Computed values

r2SCAN+rVV10 gives monoclinic CdCsAsS₃ in P2₁/c an average Bader charge of Cs of 0.84 e, an average Bader charge of Cd of 0.90 e, an average Bader charge of As of 0.78 e and an average Bader charge of S of -0.84 e.